CSe2 (space group Pbcn), at 2 GPa | PET-MAD-S 1.6+D3(BJ) (machine-learned potential) | ΔH relative to P42/mnm: -16.45 meV atom⁻¹